Simulation summary

hydroxylated ($\bar{1}$11) facet of m-HfO$_{2}$ bearing 2.3 terminal and 2.3 bridging OH groups plus 2.3 adsorbed H$_{2}$O per nm², surface Hf atom (bonded to 6 O; 2.3 Å below the adsorbate-free surface's top heavy atom) beside intact adsorbed Hf(NEtMe)4, adsorption density 0.76 nm⁻²
functional: r²SCAN ΔSCF on r²SCAN+rVV10 geometries
remark: its lab check passed, but had no case like this; at best metastable, as a reacted form is lower; a bond of the surface opens; less sure for a transition metal in a compound
hafnium 4f7/2 core-electron binding energy shift (ΔCEBE) from the same level in the substrate: 0.02 eV
initial-state contribution to the Hf 4f7/2 core-level shift relative to the substrate peak: 0.00 eV
final-state term of ΔE$_{B}$(Hf 4f7/2) relative to the substrate peak: 0.02 eV